- TaN (tantalum mononitride) (P-6m2, #187), Br diffusing interstitially, at rest Br takes a site of N and pushes that atom out: PBEsol on rescaled r²SCAN geometries (remark: not checked against measurements; the small cell strains the interstitial, raising its energy; the small cell strains the saddle, raising its energy; a lower path may have been missed; reaching this path from the most stable site may cost more) migration energy for three-dimensional diffusion excluding zero-point energy 5.63 eV, 3D diffusion barrier with r2SCAN zero-point correction 5.62 eV
- MoSi2 (moly disilicide) (I4/mmm, #139), S diffusing interstitially: r²SCAN+rVV10 on rescaled r²SCAN geometries (remark: not checked against measurements) migration energy for three-dimensional diffusion excluding zero-point energy 1.23 eV, 3D diffusion barrier with r2SCAN zero-point correction 1.20 eV
- NbAl3 (I4/mmm), He migration by the interstitial mechanism: r²SCAN+rVV10 on rescaled r²SCAN geometries (remark: not checked against measurements; one hop wasn't confirmed by a DFT saddle, so a barrier may be higher) migration energy for three-dimensional diffusion excluding zero-point energy 1.33 eV, 3D diffusion barrier with r2SCAN zero-point correction 1.32 eV
- HfB2 (P6/mmm), O migration by the interstitial mechanism: RPBE on rescaled r²SCAN geometries (remark: not checked against measurements) migration energy for three-dimensional diffusion excluding zero-point energy 0.97 eV, 3D diffusion barrier with r2SCAN zero-point correction 0.93 eV
- HfC (hafnium monocarbide) (Fm-3m, #225), Cl diffusing interstitially, at rest Cl takes a site of C and pushes that atom out: RPBE on rescaled r²SCAN geometries (remark: not checked against measurements; a lower path may have been missed) migration energy for three-dimensional diffusion excluding zero-point energy 4.94 eV, 3D diffusion barrier with r2SCAN zero-point correction 4.93 eV
- MoP (P-6m2), B migration by the interstitial mechanism: PBEsol on rescaled r²SCAN geometries (remark: not checked against measurements) migration energy for three-dimensional diffusion excluding zero-point energy 1.92 eV, 3D diffusion barrier with r2SCAN zero-point correction 1.94 eV
- Ni3Si (Pm-3m), S migration by the interstitial mechanism: PBEsol on rescaled r²SCAN geometries (remark: not checked against measurements; the small cell strains the interstitial, raising its energy; the small cell strains the saddle, raising its energy; one hop wasn't confirmed by a DFT saddle, so a barrier may be higher) migration energy for three-dimensional diffusion excluding zero-point energy 0.48 eV, 3D diffusion barrier with r2SCAN zero-point correction 0.46 eV
- WSi2 (tungsten silicide) (I4/mmm, #139), Cl diffusing interstitially: PBEsol on rescaled r²SCAN geometries (remark: not checked against measurements) migration energy for three-dimensional diffusion excluding zero-point energy 2.02 eV, 3D diffusion barrier with r2SCAN zero-point correction 1.99 eV